Calculated properties

[SCAN] P₄Sn₃ (space group P6₃/m) (remark: doubtful: it includes the strain energy of another functional's geometry): E_f = 0.29 eV atom⁻¹